Simulation summary

NH<sub>2</sub>/Ge(100)-(2×1) with OH and H on opposite ends of each dimer and every OH on the same side of the row, molecularly adsorbed at 0.78 per nm² by r2SCAN+rVV10 (remark: at best metastable, as a reacted form is lower in r2SCAN+rVV10; a bond of the surface opens) → shortest bond from adsorbate N to surface Ge 1.89 Å, shortest hydrogen bond (O-H···N, from the surface's H to the acceptor) 1.90 Å, largest change in N-H bond length on adsorption -0.008 Å
SiCl<sub>4</sub>(a) → SiCl<sub>3</sub>(a) + Cl(a) on NiSi(111)-Ni/Si by RPBE//rev-vdW-DF2 (remark: not checked against measurements) → reaction energy (each species adsorbed separately) -1.28 eV
elementary step SiHCl<sub>2</sub>* + * → SiHCl* + Cl* on tetragonal MoSi<sub>2</sub>(112) with Si termination by RPBE//rev-vdW-DF2 (remark: no saddle, as the path falls straight to the products) → energy of the proposed path's top above the adsorbed reactant 0.39 eV
orthorhombic MgAlSi [No. 62] by TASK (remark: not checked against measurements) → ballistic conductance per area (across the (001) plane) 0.540 ×10¹⁵ S/m², ballistic conductance per area (across the (100) plane) 0.240 ×10¹⁵ S/m², ballistic conductance per area (across the (010) plane) 0.632 ×10¹⁵ S/m², ballistic conductance per area (across the (110) plane) 0.551 ×10¹⁵ S/m², ballistic conductance per area (across the (101) plane) 0.381 ×10¹⁵ S/m², ballistic conductance per area (across the (011) plane) 0.591 ×10¹⁵ S/m²
Ga<sub>2</sub>O<sub>3</sub> in the amorphous state, Ga atom (bonded to 4 O; 3.03 Å from the defect) at an O vacancy (charge +2; the missing O was bonded to 3 Ga; nearest metals Ga at 1.7 Å, Ga at 2.0 Å, Ga at 2.0 Å, Ga at 3.0 Å and Ga at 3.5 Å) by r2SCAN (remark: not checked against measurements; a learned potential made the glass; includes a lasting rearrangement of the glass; without the cell's charged background, about 0.2 eV higher per unit of positive charge; with the core hole its sign may differ) → initial-state Ga 1s binding-energy shift (relative to its element's mean in the defect-free film) 0.38 eV, initial-state Ga 1s binding-energy shift (relative to the same atom without the defect) -0.08 eV
SrPdIn2 [Cmcm], r2SCAN structure, axes a < c < b by LAK + Boltzmann transport with a constant mean free path (remark: the same calculation in r2SCAN missed its lab check) → ordinary weak-field Hall coefficient at 295 K (negative if electron-like) (field along a) -3.43 ×10⁻¹⁰ m³/C, ordinary weak-field Hall coefficient at 295 K (negative if electron-like) (field along b) 5.77 ×10⁻¹⁰ m³/C, ordinary weak-field Hall coefficient at 295 K (negative if electron-like) (field along c) 1.34 ×10⁻¹⁰ m³/C, ordinary weak-field Hall coefficient at 295 K (negative if electron-like) (averaged over directions) 1.23 ×10⁻¹⁰ m³/C
a single Rh adatom on Si(111), with one Cl on each top Si atom by rev-vdW-DF2 (remark: the same calculation in r2SCAN+rVV10 missed its lab check on barriers; the adatom is metastable, as it's lower once it enters or rearranges the surface; it may sink or react before it hops; it lies within the top layers, so is no ordinary adatom) → hopping diffusion barrier in the easiest direction 0.937 eV
gas-phase dissociation IrCp(SMe2) → IrCp + Me2S by B2GP-PLYP-D3(BJ)//ωB97X-D3(BJ) (remark: not checked against measurements; a ground state's spin is unsure) → bond dissociation energy at 0 K 2.46 eV
bare Ru(0001), S atom (in C6H5S; bonded to C, and to 2 Ru of the surface) of reacted PhSH (split into C6H5S (on Ru) and H (on Ru)), coverage 0.99 per nm² by r2SCAN on r2SCAN+rVV10 geometries (remark: other products may be lower) → Bader charge of S (ground state) -0.18 e, Bader charge of S (with the core hole, counting its charge) -0.23 e, adsorbate's gain of Bader electrons with the core hole (which overstates the charge transfer) 0.88
the 180° domain wall on (10-10) in R3c LiTaO3, the X wall, at +3% biaxial strain across the polar axis by LDA on r2SCAN+rVV10 geometries (remark: not checked against measurements; the cell's two walls differ) → wall energy 56.9 mJ/m², barrier for the whole wall to move one step 8.3 mJ/m²
Cp overlayer on the (211) face of iridium, slab area 1.82 × 10⁻¹⁴ cm² per cell by rev-vdW-DF2 → work function (0.5 per nm²) 5.01 eV, mean Bader charge per adsorbate (0.5 per nm²) -0.11 e, work function (1.1 per nm²) 4.58 eV, mean Bader charge per adsorbate (1.1 per nm²) -0.14 e, work function (1.6 per nm²) 4.24 eV, mean Bader charge per adsorbate (1.6 per nm²) -0.16 e
wurtzite AlN alloyed with Ca and Si at 16.7% and 16.7% of the cation sites, respectively, (0001) layer biaxially strained by +3%, one Al<sub>32</sub>Ca<sub>8</sub>Si<sub>8</sub>N<sub>48</sub> quasirandom cell, no configurational averaging by r2SCAN+rVV10 → effective coordination number of N 3.3, mean bond length of N 1.892 Å
gas-phase dissociation MoCp(CO)⁺ → Mo(CO) + Cp⁺ by ωB97M-V//ωB97X-D3(BJ) (remark: not checked against measurements) → dissociation energy at 0 K 6.10 eV
amorphous InGaZnO<sub>4</sub> generated with a cooling rate of 3 K/ps, Zn atom (bonded to 4 O; 3.38 Å from the defect) at interstitial H (charge -1; as a hydroxyl; nearest metals Zn at 2.2 Å, In at 2.6 Å, Ga at 2.6 Å, In at 2.7 Å and In at 2.8 Å) by HSE06 on r2SCAN geometries (remark: such values missed their lab check; a learned potential made the glass; metals trap two of the electrons, and in HSE06 such forms are almost never as stable as charge +1; includes a lasting rearrangement of the glass) → quadrupole coupling C_Q of ⁶⁷Zn -21.0 MHz
isolated neutral Br–Au atom pair, unrestricted formalism, lowest electronic state obtained by scalar-relativistic r2SCAN → expectation value of S² (1.4 Å apart) 0.00, expectation value of S² (1.5 Å apart) 0.00, expectation value of S² (1.6 Å apart) 0.00, expectation value of S² (1.8 Å apart) 0.00, expectation value of S² (2 Å apart) 0.00, expectation value of S² (2.2 Å apart) 0.00
LuIr3B2 [P6/mmm], r2SCAN structure by r2SCAN with spin–orbit coupling → mean Fermi velocity 5.57 ×10⁵ m/s